Simulation summary

At the r²SCAN+rVV10 level, a surface Si atom (bonded to 4 Ti and Si, and to Ga of the adsorbate; level with the adsorbate-free surface's top heavy atom) beside intact adsorbed GaEt3 on bare C54-TiSi2(001) (coverage 0.64 per nm²) (remark: the thin slab distorts; the surface is metastable, as it has a lower form; at best metastable, as a reacted form is lower) shows a min. Si-Ti bond distance of 2.55 Å, a longest Si–Ti bond of 2.80 Å, a length of the Si–Si bond of 2.57 Å and a substrate–adsorbate bond distance d(Si–Ga) of 2.50 Å.